Calculated properties

amorphous SiO2/HfO2 with an oxide layer of 50% Ho and 50% Mo | r²SCAN (remark: a learned potential made the glass) | added thickness 3.47 Å | energy per cation relative to the crystalline oxide -0.233 eV